PdSe2 in Pbca, +2% uniaxial strain along [100]
functional: GGA-PBEsol
energy relative to the unstrained cell: 0.645 meV/atom
uniaxial stress, positive in tension: 0.817 GPa

tetragonal ordered Sc₀.₅In₀.₅N in P-4m2, -0.75% uniaxial strain along [001]
functional: GGA-PBEsol
energy relative to the unstrained cell: 0.190 meV/atom
uniaxial stress, positive in tension: -0.489 GPa

tetragonal Sr₂GeO₄ in I4/mmm, +0.5% biaxial strain in the (001) plane
functional: rigid-ion Morse (force field)
energy relative to the unstrained cell: 0.411 meV/atom
mean in-plane stress, positive in tension: 0.974 GPa

Cs₂NaFeCl₆ double perovskite in Fm-3m, +2.25% shear strain between [001] and [110]
functional: MACE-MPA-0 (machine-learned potential)
energy relative to the unstrained cell: 0.400 meV/atom
shear stress: 0.198 GPa